* a-HfO2 (6.7 OH/nm²), reaction O-H* + Hf(OtBu)4 → O-Hf(OtBu)3* + tBuOH (Hf(OtBu)4 = tetrakis(tert-butoxo)hafnium) at a full inhibitor layer of acetic acid (bound by AcOH + OH* → C2H3O2* + H2O; 6.7 per nm²), less one molecule per cell,, cell footprint 1.19 nm², gas pressure set to 10 Pa: transition-state theory on ωB97M-V//r²SCAN+rVV10 (remark: not checked against measurements; a higher saddle may lie on the way; a surface atom is drawn up, over an unknown barrier; an unconfirmed saddle; crowded by its periodic images; one patch of a glass that a learned potential made; with estimated vibrations) log10(r_net / s⁻¹) per site at 150 °C, competing reactions neglected -3.7, log10(r_net / s⁻¹) per site at 250 °C, competing reactions neglected -4.0, log10(r_net / s⁻¹) per site at 350 °C, competing reactions neglected -4.2
* a-SiO2 (4.1 OH/nm²), reaction O-[C4H12NSi]* + HfCp(NMe2)3 → O-Hf(C5H5)(NMe2)2* + [C4H12NSi]NMe2 (HfCp(NMe2)3 = (cyclopentadienyl)tris(dimethylamido)hafnium) at a full inhibitor layer of bis(dimethylamino)dimethylsilane (bound by SiMe2(NMe2)2 + H* → SiC4H12N* + C2H7N; 2.1 per nm²), cell footprint 1.45 nm², gas pressure set to 10 Pa: transition-state theory on HSE06-D3(BJ)//r²SCAN+rVV10 (remark: not checked against measurements; an unconfirmed saddle; one patch of a glass that a learned potential made; the slab has a lower form; with estimated vibrations) log10(r_net / s⁻¹) per site at 150 °C, competing reactions neglected -28.3, log10(r_net / s⁻¹) per site at 250 °C, competing reactions neglected -23.9, log10(r_net / s⁻¹) per site at 350 °C, competing reactions neglected -20.9
* bare ruthenium(0001), reaction Hf(NEtMe)4 → C12H31HfN4* + H* (by C-H scission; Hf(NEtMe)4 = tetrakis(ethylmethylamido)hafnium) at a full inhibitor layer of pyridine (bound by pyridine → pyridine*; 2.5 per nm²), less one molecule per cell,, cell footprint 1.57 nm², gas pressure set to 10 Pa: transition-state theory on rev-vdW-DF2//r²SCAN+rVV10 (remark: not checked against measurements; assumes that the H is carried off; with estimated vibrations) log10(r_net / s⁻¹) per site at 150 °C, competing reactions neglected -1.2, log10(r_net / s⁻¹) per site at 250 °C, competing reactions neglected -2.3, log10(r_net / s⁻¹) per site at 350 °C, competing reactions neglected -3.0
* amorphous Si3N4 film surface with NH2 and NH site densities of 4.3 and 4.3 nm⁻², respectively, reaction EtSH → SEt* + H* (by S-H scission, opening one of the surface's Si-N bonds; EtSH = ethanethiol), cell footprint 1.16 nm², gas pressure set to 10 Pa: transition-state theory on r²SCAN+rVV10 (remark: this method missed its lab check on sticking probabilities; its edge-sharing tetrahedra may be unusually reactive; one patch of a glass that a learned potential made; the product can fall back, so it assumes a further step that takes 1 s; the slab has a lower form; with estimated vibrations) log10(r_net / s⁻¹) per site at 150 °C, competing reactions neglected -8.4, log10(r_net / s⁻¹) per site at 250 °C, competing reactions neglected -9.4, log10(r_net / s⁻¹) per site at 350 °C, competing reactions neglected -10.1, log10(r_net / s⁻¹) per site at 450 °C, competing reactions neglected -10.6
* a-Ta2O5 (4.7 OH/nm²), reaction O-H* + MoOCl4 → O-MoOCl3* + HCl, cell footprint 1.27 nm², gas pressure set to 10 Pa: transition-state theory on r²SCAN+rVV10 (remark: this method missed its lab check on sticking probabilities; a lower path may exist; a proton moves first, over the path's highest saddle; includes a surface proton's move; one patch of a glass that a learned potential made; other bonds change too; the slab has a lower form) log10(r_net / s⁻¹) per site at 150 °C, competing reactions neglected 4.2, log10(r_net / s⁻¹) per site at 250 °C, competing reactions neglected 4.2, log10(r_net / s⁻¹) per site at 350 °C, competing reactions neglected 4.1, log10(r_net / s⁻¹) per site at 450 °C, competing reactions neglected 4.1
* a-Al2O3 (7.2 OH/nm²), reaction O-H* + MoO2Br2 → O-MoO2Br* + HBr at a full inhibitor layer of (dimethylamino)trimethylsilane (bound by SiMe3(NMe2) + H* → SiC3H9* + C2H7N; 2.7 per nm²), less one molecule per cell,, cell footprint 1.11 nm², gas pressure set to 10 Pa: transition-state theory on ωB97M-V//r²SCAN+rVV10 (remark: not checked against measurements; one patch of a glass that a learned potential made; the slab has a lower form; with estimated vibrations) log10(r_net / s⁻¹) per site at 250 °C, competing reactions neglected 4.1, log10(r_net / s⁻¹) per site at 400 °C, competing reactions neglected 4.0, log10(r_net / s⁻¹) per site at 550 °C, competing reactions neglected 3.7
* bare W(110), reaction PhSH → SPh* + H* (by S-H scission; PhSH = benzenethiol), 1.13 nm² cell, gas at 10 Pa: transition-state theory on r²SCAN+rVV10 (remark: this method missed its lab check on sticking probabilities; an upper limit; no saddle was found) log10(r_net / s⁻¹) per site at 150 °C, competing reactions neglected 4.4, log10(r_net / s⁻¹) per site at 250 °C, competing reactions neglected 4.3, log10(r_net / s⁻¹) per site at 350 °C, competing reactions neglected 4.3, log10(r_net / s⁻¹) per site at 450 °C, competing reactions neglected 4.3